| Compound | Case | Theory | Remark | Result |
|---|---|---|---|---|
| near-interface O dangling bond bonded to two Hf for a-HfO2 on 1L-MoS2 | within non-crystalline HfO2, 1.2 Å from interface no. 1 | HISS | one site in one model; the glass itself may hold the carrier; the same calculation in HSE06 missed its lab check | transition level above valence band of monolayer MoS2 (+1/-1) 0.39 eV |
| baddeleyite (zirconium dioxide) | F–Al defect pair (F_O–Al_Zr), O site (3 × Zr, 2.05–2.16 Å), q = 0 | DFT (r2SCAN) | - | Bader charge of O (one atom 3.0 Å from the defect's centre) -1.44 e; Bader charge of Zr (one atom 3.2 Å from the defect's centre) 2.67 e; Bader charge of O (one atom 3.3 Å from the defect's centre) -1.36 e; Bader charge of O (one atom 3.4 Å from the defect's centre) -1.30 e; Bader charge of O (one atom 3.6 Å from the defect's centre) -1.35 e; Bader charge of O (one atom 3.7 Å from the defect's centre) -1.30 e |
| amorphous 1:3:6 indium-gallium-zinc oxide | O atom (bonded to 1 In and 2 Zn; 2.55 Å from the defect) at interstitial H (charge -1; as H on metal; nearest metals Zn at 1.6 Å, Zn at 1.6 Å, In at 2.7 Å, Zn at 3.1 Å and Zn at 3.2 Å) | DFT (r2SCAN) | not checked against measurements; a learned potential made the glass; usually not the lowest form at this charge; includes a lasting rearrangement of the glass; without the cell's charged background, about 0.2 eV higher per unit of positive charge; with the core hole its sign may differ | initial-state O 1s binding-energy shift (relative to its element's mean in the defect-free film) -0.33 eV; initial-state O 1s binding-energy shift (relative to the same atom without the defect) -0.06 eV |
| reaction MoO2Br2(g) + 3 SiH4(g) → Mo(s) + SiBr2(g) + 2 SiH3OH(g) + 2 H2(g) | - | ωB97M(2) with measured sublimation enthalpies | the same calculation in ωB97M-V missed its lab check | reaction enthalpy at 298 K -1.44 eV |